Simulation summary

crystal  symmetry  system  functional  near-Fermi-level density of states (DOS, window half-width ≈ 0.4 eV) [states/eV per atom]
hafnium iron nitride (Hf₃FeN)  Cmcm  aluminum incorporated on the iron sublattice (AlFe), 1 out of 6  HSE06 hybrid DFT  0.376